{"formula": "NbS2Br2", "case": "I substitutional on Br in a sheet, substitution level 1/12", "xc": "r2SCAN-L", "theoretical max. energy gap near EF [eV]": 1.748, "theoretical occupied-unoccupied gap [eV]": 1.748}
{"formula": "elpasolite Rb2KNiF6", "case": "Cs substitutional on Rb, substitution level 1/8", "xc": "DFT (r2SCAN)", "a-axis length [Å]": 8.739, "mean dopant-site bond length (CN = 12) [Å]": 3.151, "relative change in volume per atom [%]": 0.835}
{"formula": "ZrTiB4", "sg": "P6/mmm", "xc": "DFT (r2SCAN)", "a-axis length [Å]": 3.095, "unit-cell edge length c [Å]": 6.791, "mass density [g/cm³]": 5.373, "average nearest-neighbour interatomic distance [Å]": 2.014, "minimum distance between any two atoms [Å]": 1.787}
{"formula": "TaRhNi4", "sg": "F-43m, #216", "case": "neutral Rh vacancy, vs. pure elements, 24 atoms/cell", "xc": "DFT (LDA)", "formation energy E_f [eV]": 2.71}
{"formula": "MgCd2S3", "sg": "P-3m1, #164", "case": "(10-10) slab, 6.5 Å thick layer", "xc": "DFT (r2SCAN)", "electron affinity χ [eV]": 3.94}
{"formula": "Ba2IrO4", "sg": "P4/mmm, #123", "case": "neutral Ba vacancy, vs. pure elements, 28 atoms/cell", "xc": "DFT (PBEsol)", "remark": "not the ground state", "formation energy E_f [eV]": 5.57}
{"formula": "SrAg2Al3", "sg": "P6/mmm, #191", "case": "Au substitutional on Ag, substitution level 1/12", "xc": "r2SCAN+SOC", "remark": "doubtful: it includes the strain energy of another functional's geometry", "substitutional energy [eV]": -0.93}
{"formula": "TaPt3Se6Te2", "sg": "P3m1, #156", "case": "neutral Te-on-Pt antisite (site 3 of 3), vs. pure elements, 36 atoms/cell", "xc": "rVV10", "formation energy E_f [eV]": 1.52}